compound, space group, theory, scattering efficiency of the strongest Raman line between 1800 and 2800 cm⁻¹ [10⁻⁹ per cm and steradian]
TlBH₄, Cmcm, r2SCAN meta-GGA, 433.0